Simulation summary

orthorhombic ScHf2Ni4Ge2Si2 (Immm) / r2SCAN / Drude plasma frequency: 2.47 eV / rms electron group velocity at EF: 2.29 ×10⁵ m/s / bulk resistivity × electron mean free path: 23.8 ×10⁻¹⁶ Ω m² / minimum unscreened plasma frequency: 1.77 eV / largest principal value of ωp: 2.92 eV / resistivity scaling figure of merit ρλ for the best axis: 17.1 ×10⁻¹⁶ Ω m²
orthorhombic Hf6WZn5 (Cmmm) / r2SCAN / Drude plasma frequency: 2.59 eV / rms electron group velocity at EF: 2.70 ×10⁵ m/s / bulk resistivity × electron mean free path: 20.9 ×10⁻¹⁶ Ω m² / minimum unscreened plasma frequency: 2.08 eV / largest principal value of ωp: 3.06 eV / resistivity scaling figure of merit ρλ for the best axis: 15.6 ×10⁻¹⁶ Ω m²
orthorhombic YPd2Zn10 (Fmmm) / r2SCAN / Drude plasma frequency: 5.43 eV / rms electron group velocity at EF: 6.59 ×10⁵ m/s / bulk resistivity × electron mean free path: 11.9 ×10⁻¹⁶ Ω m² / minimum unscreened plasma frequency: 5.23 eV / largest principal value of ωp: 5.62 eV / resistivity scaling figure of merit ρλ for the best axis: 11.7 ×10⁻¹⁶ Ω m²
Pd2SnSb (Pmma) / r2SCAN / Drude plasma frequency: 6.16 eV / rms electron group velocity at EF: 9.08 ×10⁵ m/s / bulk resistivity × electron mean free path: 12.3 ×10⁻¹⁶ Ω m² / minimum unscreened plasma frequency: 5.92 eV / largest principal value of ωp: 6.49 eV / resistivity scaling figure of merit ρλ for the best axis: 11.4 ×10⁻¹⁶ Ω m²
tetragonal BaSr2InN (P4/mmm) / r2SCAN+rVV10 / Drude plasma frequency: 1.73 eV / rms electron group velocity at EF: 2.81 ×10⁵ m/s / bulk resistivity × electron mean free path: 51.4 ×10⁻¹⁶ Ω m² / minimum unscreened plasma frequency: 1.43 eV / largest principal value of ωp: 2.21 eV / resistivity scaling figure of merit ρλ for the best axis: 33.9 ×10⁻¹⁶ Ω m²
cubic NiPdAuIn (F-43m) / r2SCAN / Drude plasma frequency: 6.57 eV / rms electron group velocity at EF: 7.40 ×10⁵ m/s / bulk resistivity × electron mean free path: 8.54 ×10⁻¹⁶ Ω m²
trigonal TaNb3Ga2B2 (P3m1) / r2SCAN / Drude plasma frequency: 3.45 eV / rms electron group velocity at EF: 5.49 ×10⁵ m/s / bulk resistivity × electron mean free path: 24.1 ×10⁻¹⁶ Ω m² / minimum unscreened plasma frequency: 3.40 eV / largest principal value of ωp: 3.55 eV / resistivity scaling figure of merit ρλ for the best axis: 21.2 ×10⁻¹⁶ Ω m²
orthorhombic Ba2RhAg (Amm2) / r2SCAN / Drude plasma frequency: 1.28 eV / rms electron group velocity at EF: 3.42 ×10⁵ m/s / bulk resistivity × electron mean free path: 109 ×10⁻¹⁶ Ω m² / minimum unscreened plasma frequency: 0.92 eV / largest principal value of ωp: 1.71 eV / resistivity scaling figure of merit ρλ for the best axis: 65.2 ×10⁻¹⁶ Ω m²